Calculated properties

Compound	System	Method	Remark	Result
Al(CH3CH(CH2)CH3)Br* decomposition to AlBr* and CH3CH(CH2)CH3* on the Al termination of Al3Ti(110)	-	optB88-vdW//rev-vdW-DF2	the same calculation in rev-vdW-DF2 missed its lab check; the top lies below the separated reactants or products	ETS − EIS, with the adsorbed reactant as initial state 0.44 eV
2H-aluminum nitride	zinc interstitial (Zn(i))	HSE06	a lower state may be missing; a charge may not be stable; the host's gap may be too narrow; this method missed its lab check	(0/−1) defect level above the top of the valence band 5.60 eV; (0/−1) defect level below the bottom of the conduction band 0.00 eV
HfCp(NMe2)3 adsorbed on bare bixbyite In2O3(111)	coverage 0.56 per nm², reacted: split into HfC11H22N3 (on O) and H (on O), 1 C-H bond opened	RPBE-D3//r²SCAN+rVV10	not checked against measurements; electrons probably enter the slab's conduction band, so it's sensitive to the cell and method; other products may be lower	ΔE_ads, reactive, from the gas phase (exothermic < 0) -1.78 eV
monoclinic hafnia	complex of a carbon atom occupying an oxygen lattice site and a nitrogen atom occupying an oxygen lattice site (C(O)–N(O)), charge +3, on the O site with 3 Hf at 2.04 to 2.14 Å, atom: Hf with 5 O at 2.00 to 2.11 Å, 1 N at 2.33 Å and 1 C at 2.47 Å, 2.3 Å from the defect	PBEsol ΔSCF on r²SCAN geometries	such values missed their lab check, which had only other elements; the frozen core may make Hf's shifts 10 to 20% too large	ΔEB(Hf 4f) relative to the perfect crystal 0.91 eV